Compound & Symmetry & Case & Theory & Remark & Result \\
\hline
CsZnAs & P6$_{3}$/mmc, No. 194 & neutral antisite Zn on the As sublattice, 24-atom supercell, referenced to the pure elements & HSE06 & doubtful: it includes the strain energy of another functional's geometry & E$_{form}$ 3.04 eV \\
Mo$_{5}$B$_{2}$P & I4/mcm, No. 140 & - & HSE06 & - & enthalpy of formation -0.46 eV per atom \\
MnAu$_{3}$ & - & (0001)-oriented film, ≈9 Å thick, Au → Pd substitution at the outermost Au sites & HSE06 & - & work function φ 4.49 eV \\
Ba2Ni2Si3Ge & Pm & - & HSE06 & - & V/N 20.6 Å^3/atom \\
ScTa$_{2}$Ga$_{4}$ (101) surface & I4/mmm, No. 139 & 8.4 Å slab & r2SCAN-L & doubtful: it includes the strain energy of another functional's geometry & surface energy per unit area 1.51 J m-2 \\
RbLiGeF$_{6}$ (11$\bar{2}$0) surface & P312, No. 149 & 7.8 Å slab & LDA & - & electron affinity 4.48 eV \\
Sn$_{6}$Ge$_{2}$Te$_{3}$Se$_{5}$ & I4/mmm, No. 139 & - & PET-OMAD-S (machine-learned potential) & - & Voigt–Reuss–Hill shear modulus 20.97 GPa; polycrystalline Young's modulus (Hill) 54.75 GPa; max. Γ phonon freq. (computed cell) 136.7 cm⁻¹; Poisson's ratio (Hill) 0.305 \\
CuCoNiS4 & Imma & neutral Cu-on-Ni antisite, 28-atom cell, from the pure elements & PBEsol & - & E$_{form}$ 1.24 eV \\
In$_{5}$SnSe$_{6}$ & Cm, No. 8 & dopants far apart & r2SCAN+SOC & doubtful: the average over energy may be far from the value at the Fermi level itself, and can even change the other way & mean density of states in a window of roughly ±0.4 eV centred on E$_{F}$ 0.145 states/eV per atom \\
Ni15Sn4Sb & P4/mmm & - & PBEsol & - & enthalpy of formation -0.22 eV per atom \\
HfP$_{2}$O$_{6}$ClF & P3m1, No. 156 & - & LDA & doubtful: it includes the strain energy of another functional's geometry & E$_{mix}$ (ref. HfP$_{2}$O$_{6}$F$_{2}$ and HfP$_{2}$O$_{6}$Cl$_{2}$, both P$\bar{3}$m1) -2.540 meV/atom \\
HgZn2S3 & Cmc21 & (110) surface, 7.6 Å film & HSE06 & - & ionization potential 6.65 eV \\